Calculated properties

Calculations on a Zn atom (bonded to 3 O and 1 H; to 4 O without the defect; 1.76 Å from the defect) at an O vacancy holding two H (charge +2; as one H on metal and a hydroxyl; the missing O was bonded to 4 Zn; nearest metals Zn at 1.9 Å, Zn at 1.9 Å, Zn at 2.3 Å, Zn at 2.9 Å and Zn at 3.1 Å) in a-Ga-Zn-O (cation ratio Ga:Zn = 1:5) with DFT (r2SCAN) (remark: not checked against measurements; a learned potential made the glass; without the cell's charged background, about 0.2 eV higher per unit of positive charge; with the core hole its sign may differ) yield a ΔE_B(Zn 1s, initial state) with respect to the pristine-film Zn average of 0.91 eV and a change in the atom's initial-state Zn 1s binding energy on introducing the defect of 0.77 eV.
Calculations on a Zn atom (bonded to 4 O and 1 H; to 4 O without the defect; 1.78 Å from the defect) at an O vacancy holding one H (charge +1; as H on metal; the missing O was bonded to 4 Zn; nearest metals Zn at 1.7 Å, Zn at 2.0 Å, Zn at 2.2 Å, Zn at 2.7 Å and Zn at 3.2 Å) in a-Ga-Zn-O (cation ratio Ga:Zn = 1:2) with DFT (r2SCAN) (remark: not checked against measurements; a learned potential made the glass; without the cell's charged background, about 0.2 eV higher per unit of positive charge; with the core hole its sign may differ) yield a ΔE_B(Zn 1s, initial state) with respect to the pristine-film Zn average of 0.47 eV and a change in the atom's initial-state Zn 1s binding energy on introducing the defect of 0.69 eV.